[GGA-PBEsol] Rh2Mn in C2/m, in the MnPd2 lattice: lowest optical phonon frequency at Γ (imaginary shown as negative) = 105.8 cm⁻¹
[HSE06] La2TeS in R3m, on the lattice of Y2TeS: theoretical band gap = 0.00 eV
[PET-OMat-S (machine-learned potential)] CuFe3Pr2B4 in C222: lowest optical phonon frequency at Γ (imaginary shown as negative) = 104.9 cm⁻¹
[GGA-PBEsol] Al4Pt3Co in R3: polycrystalline longitudinal sound velocity = 5.056 km/s, transverse wave speed cT in a polycrystalline solid = 2.505 km/s, θD from elastic constants = 348.6 K
[r2SCAN+D3(BJ)] VOCl2Br in C2/m, in the TaOCl2Br lattice (remark: without LO-TO splitting): ω_max(Γ) = 453 cm⁻¹
[GGA-PBEsol] TlPd5 in Cmmm: θD from elastic constants = 257.3 K
[GGA-PBEsol] BiIrTi6 in Pm-3, (001)-plane biaxial strain: +0.5%: lowest optical phonon frequency at Γ (imaginary shown as negative) = 94.00 cm⁻¹
[PET-OMat-S (machine-learned potential)] Pt4NiAl3 in I4/mmm: mean atomic volume = 14.2 Å³ per atom
[HSE06] Zn4SeSPo2 in I-4 (remark: without LO-TO splitting): ω_max(Γ) = 276 cm⁻¹
[HSE06] W5Ta4 in P-3m1: E_form = -0.11 eV/atom
[AM05] Zn4BeMgSe2Te4 in Cm: E_form = -0.54 eV/atom
[r²SCAN] AlGaNP in R3m, P = 6 GPa: mean atomic volume = 14.8 Å³ per atom